At the r2SCAN level, Mo3RuN4 (P-3m1) shows a heat of formation of -0.25 eV/atom.
According to PBEsol, MgAl2SiO6 (R-3) has a heat of formation of -2.86 eV/atom.
At the HSE06+D3(BJ) level, Al3GaSe8 (P1) shows a heat of formation of -0.66 eV/atom.
At the PBEsol level, Zr8HfTiGa2 (I4/mmm) shows a heat of formation of -0.16 eV/atom.
At the r2SCAN level, Al3PAsSb (P3m1) shows a heat of formation of -0.48 eV/atom.
According to PET-MAD-S 1.6 (machine-learned potential), In4NPAs2 (Amm2) has a heat of formation of -0.18 eV/atom.
According to revTPSS, CaLaSe2 (P4/mmm) has a heat of formation of -2.07 eV/atom.
At the optB88-vdW level, TiTaRuAl5 (P4/mmm) (remark: doubtful: it includes the strain energy of another functional's geometry) shows a heat of formation of -0.30 eV/atom.
At the PET-OMAD-S (machine-learned potential) level, AuIn5 (P4/mmm) shows a heat of formation of -0.04 eV/atom.
According to HSE06, YTaN2 (R-3m) has a heat of formation of -1.45 eV/atom.
At the RPA@PBEsol level, CrCu3 (Fm-3m) (remark: not the ground state; doubtful: it includes the strain energy of another functional's geometry) shows a heat of formation of 0.22 eV/atom.
At the PET-OMat-S (machine-learned potential) level, TiPtCu4 (F-43m) shows a heat of formation of -0.26 eV/atom.